DFT results

| Compound | Symmetry | System | Functional | Remark | Hole effective mass m_h* harmonically averaged over directions [mₑ] |
|---|---|---|---|---|---|
| Sr2ZrTiO6 | Pmm2, orthorhombic | at 6 GPa | DFT (PBEsol) | doubtful | 1.351 |